Simulation summary

| compound | case | theory | remark | IR band intensity per simulation cell (electric field along the surface normal) [km/mol] |
|---|---|---|---|---|
| α-cristobalite SiO2(101) with 4.9 single silanols per nm² | band of the torsion of OH bonded to Si (one mode per cell) at the reacting site after the step O-SiMe3* + HfCl4 → O-HfCl3* + SiMe3Cl (earlier: SiMe3(NMe2) binds at O-H and loses NMe2 as HNMe2), 1.6 nm² cell | DFT-PBEsol | not checked against measurements; the product may have lower forms | 4.5 |